Computed values

formula & space group & case & theory & calculated band gap [eV] & measured \\
\hline
rhombohedral VMoMnFeAl(11-20) slab & R3m, No. 160 & 8.1 Å thin film & DFT (PBEsol) & 0.0 & - \\
Nb3W4Mo & P4mm & - & hybrid DFT (HSE06) & 0.0 & - \\
hexagonal HfMn2 & P6_3/mmc, No. 194 & - & HSE03 & 0.0 & - \\
epsilon-Cu3Sn(001) slab & Pmmn, No. 59 & 4.8 Å thin film & hybrid DFT (HSE06) & 0.0 & bulk Cu3Sn (phase not stated): band gap = 0 eV (a metal, no gap) \\